Simulation summary

a shorted capacitor of polar (Pca21) Hf0.5Zr0.5O2 (001) between Ti-ended TiN(111) electrodes, 8 cation planes thick, ordered alloy, rock-salt TiN strained to fit the film, abrupt single-domain model, polarization counted from cubic fluorite, polarized from bottom to top, with one O vacancy between cation planes 6 and 7 from the bottom, on a site that is fourfold in the bulk, one per 79 Å², neutral cell, planes counted from the interface that the polarization points away from; r2SCAN+rVV10 (remark: not checked against measurements; the film became distorted at an interface); mean Bader charge per cation in cation plane 1: 2.19 e; mean Bader charge per cation in cation plane 2: 2.67 e; mean Bader charge per cation in cation plane 3: 2.67 e; mean Bader charge per cation in cation plane 4: 2.67 e; mean Bader charge per cation in cation plane 5: 2.67 e; mean Bader charge per cation in cation plane 6: 2.55 e
short-circuited metal-ferroelectric-metal capacitor of P4mm BaTiO3(001) with SrO-terminated SrRuO3(001) as the metal, 9 cation planes thick, ending in TiO2, cubic perovskite SrRuO3 strained to fit the film, abrupt single-domain model, polarity named as it started, planes counted from the interface that the polarization points away from; r2SCAN+rVV10 (remark: not checked against measurements; the film lost most of its polarization as it relaxed); mean Bader charge per cation in cation plane 1: 2.30 e; mean Bader charge per cation in cation plane 2: 1.56 e; mean Bader charge per cation in cation plane 3: 2.31 e; mean Bader charge per cation in cation plane 4: 1.56 e; mean Bader charge per cation in cation plane 5: 2.31 e; mean Bader charge per cation in cation plane 6: 1.56 e
shorted FeCAP made of (001)-oriented Pca21 Hf0.5Zr0.5O2 and W(111) electrodes, 8 cation planes thick, ordered alloy, bcc W strained to fit the film, abrupt single-domain model, polarization counted from cubic fluorite, planes counted from the interface that the polarization points away from; r2SCAN+rVV10 (remark: not checked against measurements; the electrode is strained by up to 6.7%); mean Bader charge per cation in cation plane 1: 2.57 e; mean Bader charge per cation in cation plane 2: 2.67 e; mean Bader charge per cation in cation plane 3: 2.67 e; mean Bader charge per cation in cation plane 4: 2.67 e; mean Bader charge per cation in cation plane 5: 2.67 e; mean Bader charge per cation in cation plane 6: 2.67 e
a shorted capacitor of tetragonal (P4mm) PbTiO3 (001) between RuO2-ended SrRuO3(001) electrodes, 9 cation planes thick, ending in PbO, cubic perovskite SrRuO3 strained to fit the film, abrupt single-domain model, planes counted from the interface that the polarization points away from; r2SCAN+rVV10 (remark: not checked against measurements); mean Bader charge per cation in cation plane 1: 1.45 e; mean Bader charge per cation in cation plane 2: 2.32 e; mean Bader charge per cation in cation plane 3: 1.44 e; mean Bader charge per cation in cation plane 4: 2.33 e; mean Bader charge per cation in cation plane 5: 1.44 e; mean Bader charge per cation in cation plane 6: 2.33 e